DFT results

cubic Be3Mn4Si3O12Te (P-43n, cubic) by r²SCAN+U -> Te 5s electron count per atom (filled states) 1.8, Te 5s-band center vs. VBM (occupied states) -9.69 eV, Te 5p electron count per atom (filled states) 5.1, Te 5p-band center vs. VBM (occupied states) -0.99 eV
Ti2GaAl3 (Cmmm) by r2SCAN meta-GGA -> Al 3p electron count per atom (filled states) 2.2, centroid of the occupied Al 3p PDOS (E_F = 0) -3.63 eV
hexagonal Sr6CrN5 (P6_3/mcm, hexagonal) by r2SCAN meta-GGA -> Cr 3d electron count per atom (filled states) 4.6, Cr 3d-band center vs. VBM (occupied states) -2.83 eV, N 2p electron count per atom (filled states) 4.6, N 2p-band center vs. VBM (occupied states) -2.56 eV
CuPd2Br6 (C2/c) by r²SCAN+U+rVV10 -> Cu 3d electron count per atom (filled states) 9.6, Cu 3d-band center vs. VBM (occupied states) -3.30 eV, Pd 4d electron count per atom (filled states) 8.9, Pd 4d-band center vs. VBM (occupied states) -2.06 eV, Br 4p electron count per atom (filled states) 5.3, Br 4p-band center vs. VBM (occupied states) -2.73 eV
ScTaPt2 (Amm2) by r2SCAN meta-GGA -> Sc 3d electron count per atom (filled states) 1.9, centroid of the occupied Sc 3d PDOS (E_F = 0) -2.83 eV, Ta 5d electron count per atom (filled states) 4.0, centroid of the occupied Ta 5d PDOS (E_F = 0) -2.72 eV, Pt 5d electron count per atom (filled states) 8.9, centroid of the occupied Pt 5d PDOS (E_F = 0) -4.18 eV
triclinic CsCr2ThO8 (P-1, triclinic) by r²SCAN+U -> Th 5f electron count per atom (filled states) 0.6, Th 5f-band center vs. VBM (occupied states) -3.84 eV, O 2p electron count per atom (filled states) 4.7, O 2p-band center vs. VBM (occupied states) -4.03 eV
rhombohedral CaGd2Cu2Al7 (R-3m, rhombohedral) by r2SCAN meta-GGA -> Gd 5d electron count per atom (filled states) 2.4, centroid of the occupied Gd 5d PDOS (E_F = 0) -1.87 eV, Gd 4f electron count per atom (filled states) 7.0, centroid of the occupied Gd 4f PDOS (E_F = 0) -5.04 eV, Cu 3d electron count per atom (filled states) 9.7, centroid of the occupied Cu 3d PDOS (E_F = 0) -3.59 eV
Ba2LaAuO6 (Fm-3m) by r2SCAN meta-GGA -> Ba 5p electron count per atom (filled states) 5.9, Ba 5p-band center vs. VBM (occupied states) -10.92 eV, La 5d electron count per atom (filled states) 1.4, La 5d-band center vs. VBM (occupied states) -2.38 eV, La 4f electron count per atom (filled states) 0.3, La 4f-band center vs. VBM (occupied states) -1.25 eV
monoclinic Eu(NO3)3 (P2_1/c, monoclinic) by r²SCAN+rVV10 -> O 2p electron count per atom (filled states) 4.4, O 2p-band center vs. VBM (occupied states) -3.33 eV
orthorhombic KAuCO3 (Ibca, orthorhombic) by r2SCAN meta-GGA -> O 2p electron count per atom (filled states) 4.8, O 2p-band center vs. VBM (occupied states) -5.11 eV
rhombohedral Ta3V8Al (R3m, rhombohedral) by r2SCAN meta-GGA -> Ta 5d electron count per atom (filled states) 4.0, centroid of the occupied Ta 5d PDOS (E_F = 0) -1.58 eV, V 3d electron count per atom (filled states) 4.0, centroid of the occupied V 3d PDOS (E_F = 0) -1.32 eV, Al 3p electron count per atom (filled states) 2.6, centroid of the occupied Al 3p PDOS (E_F = 0) -2.68 eV
monoclinic Sc4GaTe3 (P2/c, monoclinic) by r2SCAN meta-GGA -> Sc 3d electron count per atom (filled states) 1.8, centroid of the occupied Sc 3d PDOS (E_F = 0) -2.45 eV, Ga 4s electron count per atom (filled states) 1.3, centroid of the occupied Ga 4s PDOS (E_F = 0) -6.33 eV, Ga 4p electron count per atom (filled states) 2.8, centroid of the occupied Ga 4p PDOS (E_F = 0) -1.53 eV
tetragonal Mg2SnBi (P4/mmm, tetragonal) by r²SCAN+rVV10 -> Bi 6p electron count per atom (filled states) 4.0, centroid of the occupied Bi 6p PDOS (E_F = 0) -3.27 eV
monoclinic C13H18N2O4 (Cc, monoclinic) by r²SCAN+rVV10 -> N 2p electron count per atom (filled states) 3.9, N 2p-band center vs. VBM (occupied states) -5.83 eV
La13Sc3 (Amm2) by r2SCAN meta-GGA -> La 5d electron count per atom (filled states) 2.4, centroid of the occupied La 5d PDOS (E_F = 0) -0.97 eV, La 4f electron count per atom (filled states) 0.1, centroid of the occupied La 4f PDOS (E_F = 0) -0.61 eV, Sc 3d electron count per atom (filled states) 1.5, centroid of the occupied Sc 3d PDOS (E_F = 0) -0.72 eV
Ca2Cu4SnSb3 (P-4m2) by r2SCAN meta-GGA -> Sb 5s electron count per atom (filled states) 1.7, centroid of the occupied Sb 5s PDOS (E_F = 0) -9.85 eV, Sb 5p electron count per atom (filled states) 4.2, centroid of the occupied Sb 5p PDOS (E_F = 0) -3.31 eV
tetragonal BaLaRuIn2 (P4/mmm, tetragonal) by r2SCAN meta-GGA -> Ru 4d electron count per atom (filled states) 7.4, centroid of the occupied Ru 4d PDOS (E_F = 0) -2.29 eV, In 5s electron count per atom (filled states) 1.3, centroid of the occupied In 5s PDOS (E_F = 0) -5.59 eV, In 5p electron count per atom (filled states) 2.3, centroid of the occupied In 5p PDOS (E_F = 0) -1.85 eV
Ba2Sr2Bi2S (I4/mmm) by r²SCAN+rVV10 -> Ba 5p electron count per atom (filled states) 6.0, Ba 5p-band center vs. VBM (occupied states) -13.96 eV, Bi 6s electron count per atom (filled states) 1.8, Bi 6s-band center vs. VBM (occupied states) -9.51 eV, Bi 6p electron count per atom (filled states) 4.9, Bi 6p-band center vs. VBM (occupied states) -0.97 eV
Sc3MgZn8 (P3m1) by r2SCAN meta-GGA -> Sc 3d electron count per atom (filled states) 2.2, centroid of the occupied Sc 3d PDOS (E_F = 0) -1.61 eV, Zn 3d electron count per atom (filled states) 10, centroid of the occupied Zn 3d PDOS (E_F = 0) -7.58 eV
Sc2TaAl9 (P4/mmm) by r2SCAN meta-GGA -> Sc 3d electron count per atom (filled states) 2.2, centroid of the occupied Sc 3d PDOS (E_F = 0) -2.26 eV, Ta 5d electron count per atom (filled states) 4.4, centroid of the occupied Ta 5d PDOS (E_F = 0) -2.92 eV, Al 3p electron count per atom (filled states) 2.2, centroid of the occupied Al 3p PDOS (E_F = 0) -4.07 eV
triclinic C14H16N2O5S (P-1, triclinic) by r²SCAN+rVV10 -> N 2p electron count per atom (filled states) 3.6, N 2p-band center vs. VBM (occupied states) -3.99 eV, S 3p electron count per atom (filled states) 3.8, S 3p-band center vs. VBM (occupied states) -2.73 eV
alpha-Cu3V2O8 (P-1) by r2SCAN meta-GGA -> Cu 3d electron count per atom (filled states) 9.2, Cu 3d-band center vs. VBM (occupied states) -2.23 eV, V 3d electron count per atom (filled states) 3.0, V 3d-band center vs. VBM (occupied states) -4.03 eV, O 2p electron count per atom (filled states) 4.9, O 2p-band center vs. VBM (occupied states) -3.49 eV
CaLaNi2 (R3m) by r²SCAN+rVV10 -> La 5d electron count per atom (filled states) 2.3, centroid of the occupied La 5d PDOS (E_F = 0) -1.97 eV, La 4f electron count per atom (filled states) 0.2, centroid of the occupied La 4f PDOS (E_F = 0) -1.92 eV, Ni 3d electron count per atom (filled states) 8.9, centroid of the occupied Ni 3d PDOS (E_F = 0) -2.11 eV
hexagonal Ti3NiRhIrGa3 (P-6, hexagonal) by r2SCAN meta-GGA -> Ir 5d electron count per atom (filled states) 7.9, centroid of the occupied Ir 5d PDOS (E_F = 0) -3.52 eV, Ga 4s electron count per atom (filled states) 1.2, centroid of the occupied Ga 4s PDOS (E_F = 0) -7.11 eV, Ga 4p electron count per atom (filled states) 2.5, centroid of the occupied Ga 4p PDOS (E_F = 0) -3.33 eV
ernstburkeite (C2H30MgO18S2) by r²SCAN+rVV10 -> H 1s electron count per atom (filled states) 0.4, H 1s-band center vs. VBM (occupied states) -5.65 eV, C 2p electron count per atom (filled states) 3.5, C 2p-band center vs. VBM (occupied states) -3.90 eV, O 2p electron count per atom (filled states) 5.0, O 2p-band center vs. VBM (occupied states) -2.78 eV
tetragonal ytterbium rhodium silicide (YbRh2Si2) (I4/mmm, tetragonal) by r2SCAN meta-GGA -> Si 3p electron count per atom (filled states) 2.7, centroid of the occupied Si 3p PDOS (E_F = 0) -4.00 eV
orthorhombic Sc2ZnAl3 (Pmm2, orthorhombic) by r2SCAN meta-GGA -> Sc 3d electron count per atom (filled states) 2.0, centroid of the occupied Sc 3d PDOS (E_F = 0) -1.65 eV, Zn 3d electron count per atom (filled states) 9.9, centroid of the occupied Zn 3d PDOS (E_F = 0) -7.56 eV, Al 3p electron count per atom (filled states) 2.5, centroid of the occupied Al 3p PDOS (E_F = 0) -2.98 eV
tetragonal Nb4S9Br8 (I4mm, tetragonal) by r²SCAN+rVV10 -> Nb 4d electron count per atom (filled states) 3.9, S 3p electron count per atom (filled states) 4.2, S 3p-band center vs. VBM (occupied states) -3.80 eV, Br 4p electron count per atom (filled states) 5.3, Br 4p-band center vs. VBM (occupied states) -2.11 eV
monoclinic PtGeF6 (C2/m, monoclinic) by r²SCAN+rVV10 -> Pt 5d electron count per atom (filled states) 8.3, Pt 5d-band center vs. VBM (occupied states) -1.02 eV, Ge 4s electron count per atom (filled states) 0.5, Ge 4s-band center vs. VBM (occupied states) -9.76 eV, Ge 4p electron count per atom (filled states) 0.7, Ge 4p-band center vs. VBM (occupied states) -6.92 eV
tetragonal MoCr2Ge (P4_2/mmc, tetragonal) by r2SCAN meta-GGA -> Ge 4p electron count per atom (filled states) 3.0, centroid of the occupied Ge 4p PDOS (E_F = 0) -4.23 eV
NaDySe2 (R-3m) by r²SCAN+rVV10 -> Dy 5d electron count per atom (filled states) 1.8, Se 4p electron count per atom (filled states) 4.9, Se 4p-band center vs. VBM (occupied states) -1.71 eV
trigonal KLiCdSe2 (P3m1, trigonal) by r²SCAN+rVV10 -> K 3p electron count per atom (filled states) 6.0, K 3p-band center vs. VBM (occupied states) -13.19 eV, Cd 4d electron count per atom (filled states) 10, Cd 4d-band center vs. VBM (occupied states) -7.91 eV, Se 4p electron count per atom (filled states) 5.3, Se 4p-band center vs. VBM (occupied states) -1.47 eV